a PtNiSi$_{2}$(100) slab (space group #31) (5.2 Å film) was studied in DFT-LDA, where its surface energy per unit area equals 1.9 J m-2. Within r2SCAN meta-GGA, W2MoC3 (space group P-6m2) is found to have a unit-cell edge length a of 2.916 Å and a c-axis lattice parameter of 8.504 Å.